Calculated properties

Calculations on CoSn2 (cobalt distannide) (Fm-3m, no. 225) with r2SCAN yield a ρ of 8.50 g/cm^3, a formation energy ΔEcp relative to the most competing phases of 58 meV/atom, a cohesive energy per atom of 3.69 eV per atom and a total density of states (TDOS) at EF of 0.56 per eV per atom.
With r2SCAN+rVV10, we obtain for KAsBr6 (R-3, no. 148) a lowest optical phonon frequency of 27 cm^-1, a highest phonon frequency at Γ with the non-analytical term correction of 232 cm^-1 and a frequency of K vibrating in phase with its periodic images of 92 cm^-1.